- Ba2Rh4InSn (space group No. 164): DFT-r2SCAN E_f -0.45 eV atom⁻¹